First-principles data

1. InAg<sub>2</sub>Sm [No. 225]: DFT (r2SCAN) mean CLTE (1000 K) 18.0 ppm/°C
2. Zn<sub>3</sub>Hf<sub>3</sub>N [No. 227]: DFT (r2SCAN) mean CLTE (100 K) 6.7 ppm/°C, mean CLTE (200 K) 9.2 ppm/°C, mean CLTE (300 K) 10.1 ppm/°C, mean CLTE (400 K) 10.5 ppm/°C, mean CLTE (500 K) 10.8 ppm/°C, mean CLTE (700 K) 11.1 ppm/°C
3. CaCrP2O7 [P-1]: r2SCAN+U mean CLTE (1000 K) 11.5 ppm/°C
4. cubic BaF2 [Fm-3m]: DFT (r2SCAN) mean CLTE (1000 K) 19.2 ppm/°C
5. Cu<sub>3</sub>Ca<sub>2</sub>O<sub>5</sub> [No. 65]: DFT (r2SCAN) mean CLTE (100 K) 6.2 ppm/°C, mean CLTE (200 K) 11.2 ppm/°C, mean CLTE (300 K) 13.2 ppm/°C, mean CLTE (400 K) 14.1 ppm/°C, mean CLTE (500 K) 14.5 ppm/°C, mean CLTE (700 K) 14.9 ppm/°C
6. rock-salt TaC [Fm-3m]: DFT (r2SCAN) mean CLTE (1000 K) 7.5 ppm/°C, mean CLTE (1300 K) 7.6 ppm/°C
7. body-centered cubic W: DFT (r2SCAN) mean CLTE (100 K) 2.8 ppm/°C, mean CLTE (200 K) 3.9 ppm/°C, mean CLTE (300 K) 4.2 ppm/°C, mean CLTE (400 K) 4.3 ppm/°C, mean CLTE (500 K) 4.4 ppm/°C, mean CLTE (700 K) 4.4 ppm/°C [measured: linear thermal expansion coefficient = 4.4 10⁻⁶/K (bcc)]
8. β-MnTe<sub>2</sub>O<sub>5</sub>: r2SCAN+U mean CLTE (100 K) 4.6 ppm/°C, mean CLTE (200 K) 7.3 ppm/°C, mean CLTE (300 K) 8.4 ppm/°C, mean CLTE (400 K) 8.9 ppm/°C, mean CLTE (500 K) 9.2 ppm/°C, mean CLTE (700 K) 9.5 ppm/°C
9. beta′-AlTiNi<sub>2</sub>: DFT (r2SCAN) mean CLTE (1000 K) 11.9 ppm/°C, mean CLTE (1300 K) 12.1 ppm/°C
10. SnSr<sub>6</sub>O<sub>8</sub> [No. 225]: DFT (r2SCAN) mean CLTE (100 K) 5.1 ppm/°C, mean CLTE (200 K) 9.0 ppm/°C, mean CLTE (300 K) 10.4 ppm/°C, mean CLTE (400 K) 11.0 ppm/°C, mean CLTE (500 K) 11.3 ppm/°C, mean CLTE (700 K) 11.6 ppm/°C
11. Ga4SbAs3 [P-43m]: r2SCAN+rVV10 mean CLTE (100 K) 3.1 ppm/°C, mean CLTE (200 K) 5.7 ppm/°C, mean CLTE (300 K) 6.5 ppm/°C, mean CLTE (400 K) 6.7 ppm/°C, mean CLTE (500 K) 6.9 ppm/°C, mean CLTE (700 K) 7.0 ppm/°C
12. TiAlN<sub>2</sub> [No. 123]: DFT (r2SCAN) mean CLTE (1000 K) 10.7 ppm/°C, mean CLTE (1300 K) 10.9 ppm/°C